First-principles data

Na2SrPbCl6 (R3) (+1.12% shear strain between [11-20] and [1-100]) was studied in PBEsol, where its εs equals 8.1.
Within rMS-RPBEl, Cs4Au2PAs (Amm2) is found to have a ΔHf of -0.45 eV atom⁻¹.
rhombohedral Cu1 Ni1 Ru2 (R3̄m) was studied in PBEsol (remark: without LO-TO splitting), where its ω_max(Γ) equals 267 cm^-1.
Within PBEsol, rhombohedral Cs2 H9 Mg3 Rb1 (R3̄m) is found to have a harmonic mean of the directional hole effective masses of 1.026 m0, a GH of 19.96 GPa, a polycrystalline Young's modulus (Hill) of 47.49 GPa, a stiffness matrix element C11 of 51.97 GPa, a stiffness matrix element C12 of 15.04 GPa and a stiffness matrix element C13 of 5.78 GPa.
Sr2Ge (Fm-3m) was studied in LDA (remark: doubtful: the gap is so narrow that the bands may be inverted), where its electron effective mass m* equals 0.54 m0.
orthorhombic B2 Cr3 V1 (Fmm2) (uniaxially strained by +1.6% along [001]) was studied in PBEsol, where its DOS within ~0.2 eV of EF equals 0.831 states/eV per atom, its strain energy Es equals 3.271 meV/atom and its σ_uniaxial (tensile > 0) equals 6.945 GPa.
Within r²SCAN, tetragonal Ag2 Rh1 Ti1 (I4/mmm) is found to have an a-axis lattice constant of 3.747 Å, a unit-cell edge length c of 8.914 Å, a mass density of 9.726 g/cc, a mean nearest-neighbour distance of 2.650 Å, a shortest Ag–neighbor distance in the first coordination shell of 2.650 Å and a first-shell Ag bond distance (max.) of 2.911 Å.
trigonal ordered Ga₀.₇₅Al₀.₂₅As (P3m1) was studied in optB86b-vdW, where its ΔHf equals -0.34 eV atom⁻¹.
Within PBEsol, orthorhombic Cu₂GeSe₃ (Imm2) (under biaxial strain of +0.5% in the (001) plane) is found to have a wavenumber of the lowest-lying optical phonon at the Brillouin zone centre (negative if imaginary) of 51.76 cm^-1.
Ga2Al2N3P (P3m1) was studied in HISS, where its computed electronic band gap equals 0.00 eV.
anti-CdI2-type Ta₂C ([112̄0], [11̄00] shear strain component = +1.2%) was studied in r²SCAN, where its wavenumber of the lowest-lying optical phonon at the Brillouin zone centre (negative if imaginary) equals 121.7 cm^-1.
orthorhombic Ru1 Ta5 (Cmmm) (uniaxially strained by +3% along [100]) was studied in r²SCAN, where its computed electronic band gap equals 0.00 eV.